First-principles data

Calculations on a C atom (bonded to 3 C; C-C 1.35 to 1.51 Å; one of 2 alike) of gaseous pentamethylcyclopentadiene (C5Me5H) (isolated molecule) with r²SCAN on r²SCAN+rVV10 geometries yield a Q_Bader of C (ground state) of 0.02 e and a Bader charge on core-ionised C, counting the hole's positive charge of -1.20 e.